Computed values

We ran r²SCAN on PdTe4 (space group Pmna) and found that its width of the hyperbolic range of photon energy is 0.00 eV, its chroma C* is 2, its lightness L* is 83, its redness a* is 1, its yellowness b* is 0.0 and its least plasma energy over polarisations is 2.33 eV. When Tb2OSeF2 (space group P63/m, no. 176) is calculated with TASK (remark: 4f levels left out), the calculated excess of the least direct gap over the band gap in TASK is 0.00 eV. When Pd3BaSb2 (space group C2/m, no. 12) is calculated with r²SCAN+rVV10, the shear modulus is 23 GPa and the Young's modulus is 63 GPa. We ran r²SCAN, with independent particles on V2Ti3Ge3 (space group P63/mcm, no. 193) and found that its film's extinction coefficient k at 193 nm is 2.28, its film's refractive index n at 193 nm is 2.16 and its thickness for an optical density of 3 at 193 nm is 46 nm. We ran r²SCAN with the gap of HSE06, with independent particles on Al4Ca3O9 (space group Cmm2, no. 35) and found that its film's extinction coefficient k at 193 nm is 0.06 and its film's refractive index n at 193 nm is 1.97. When β-VAgO3 (space group Cm, no. 8) is calculated with HSE06, the electronic permittivity is 4.25, the lowest optical vibration at Γ is 20 cm⁻¹ and the highest vibration at Γ, with the longitudinal shift is 1022 cm⁻¹. When ScHo3O6 (space group R-3, no. 148) is calculated with r²SCAN, the density is 7.63 g/cm³ and the energy above competing phases is -7 meV/atom. When Sn2GaTa5(111) surface (space group I4/mcm, no. 140) is calculated with r²SCAN (remark: perhaps lowered by a distortion), the surface energy is 2.03 J/m2. We ran r²SCAN on HfS (space group Fm-3m, no. 225) and found that its energy of formation is -1.24 eV/atom. When NdRh2Al10 (space group Cmcm) is calculated with r²SCAN, from the optical spectrum, the plasma energy of the free electrons is 2.74 eV. When AlBiTeO6(0001) surface (space group P312, no. 149) is calculated with r²SCAN, the surface energy is 0.83 J/m2. When Mg2Rb2Te3 (space group Pnma, no. 62) is calculated with r²SCAN+rVV10, the energy of formation is -1.08 eV/atom. We ran r²SCAN on InMnAgTe3 (space group I-42d, no. 122) and found that its net moment is 0.00 μB/atom. We ran Boltzmann equation in r²SCAN+rVV10 on CdCu2GeTe3Se (space group Cm, no. 8) and found that its share of the lattice thermal conductivity that is tunnelling between modes in r2SCAN with dispersion forces at 300 K is 2.00 %, its ratio of the best direction's lattice thermal conductivity to the worst's at 300 K by the Boltzmann equation in r2SCAN is 1.22, its lattice thermal conductivity in its worst direction at 300 K by the Boltzmann equation in r2SCAN is 3.71 W/(m K), its mean width of the phonons, as a share of their frequency, in r2SCAN with dispersion forces at 300 K is 2.2 % and its mean lattice thermal conductivity at 300 K by the Boltzmann equation in r2SCAN is 4.16 W/(m K). We ran an optimally tuned hybrid (PBE-based) on 4H-ZnS (space group P63mc, no. 186) and found that its tuned share of exact exchange at short range is 32.5 % and its spread of the Wannier function that it's tuned on is 2.01 Å². When PdSO3 (space group P21/m, no. 11) is calculated with HSE06, the calculated least direct gap is 2.70 eV.